Calculations on Sn3Si4 in R3m with vdW-DF-cx (remark: doubtful) yield a density of states within about 0.4 eV of the Fermi energy of 0.173 states/eV per atom.